DFT results

the gas-phase dissociative electron attachment e⁻ + NbMe → Nb + CH3⁻
functional: ωB97M-V//ωB97X-D3(BJ)
remark: not checked against measurements
thermochemical threshold energy at 0 K: 2.47 eV

the gas-phase dissociative ionization e⁻ + HfI2 → HfI⁺ + I + 2 e⁻
functional: CCSD(T)//ωB97X-D3(BJ)
remark: not checked against measurements; includes a large, rough spin-orbit shift
thermochemical threshold energy at 0 K: 10.57 eV

the gas-phase dissociative electron attachment e⁻ + LaMe2(OH) → LaMe2 + OH⁻
functional: CCSD(T)//ωB97X-D3(BJ)
remark: not checked against measurements
thermochemical threshold energy at 0 K: 3.55 eV

gas-phase dissociative electron attachment e⁻ + InMe(nBu) → In(nBu) + CH3⁻
functional: B2GP-PLYP-D3(BJ)//ωB97X-D3(BJ)
remark: not checked against measurements
thermochemical threshold energy at 0 K: 1.09 eV

gas-phase electron-impact dissociative ionization AlH(OH2) + e⁻ → H⁺ + Al(OH2) + 2e⁻
functional: CCSD(T)//ωB97X-D3(BJ)
remark: not checked against measurements; a structure keeps a stray imaginary mode
thermochemical threshold energy at 0 K: 16.71 eV

gas-phase dissociative ionization e⁻ + nHexNH2 → CH3CH2CH2CH2CH2CH2NH + H⁺ + 2 e⁻, parent molecule: hexylamine
functional: ωB97M-V//ωB97X-D3(BJ)
thermochemical threshold energy at 0 K: 17.66 eV

gas-phase electron-impact dissociative ionization RuI + e⁻ → Ru⁺ + I + 2e⁻
functional: CCSD(T)//ωB97X-D3(BJ)
remark: not checked against measurements; includes a large, rough spin-orbit shift; an atom's spin-orbit lowering may be too small
thermochemical threshold energy at 0 K: 9.77 eV

the gas-phase dissociative ionization e⁻ + ReO2F → ReOF + O⁺ + 2 e⁻
functional: CCSD(T)//ωB97X-D3(BJ)
remark: not checked against measurements; a large triples correction
thermochemical threshold energy at 0 K: 20.46 eV